Computed values

Formula & Functional & Remark & log10 of the thermal desorption rate constant k$_{des}$ in s⁻¹ at 200 °C & log10 of the thermal desorption rate constant k$_{des}$ in s⁻¹ at 300 °C & log10 of the thermal desorption rate constant k$_{des}$ in s⁻¹ at 400 °C \\
\hline
cyclo[CH2CH2CH2CHCH] adsorbed on Ir(211) & detailed balance with unit sticking on optB88-vdW//rev-vdW-DF2 & the same calculation in rev-vdW-DF2 missed its lab check on binding energies & -4.6 & -0.7 & 2.0 \\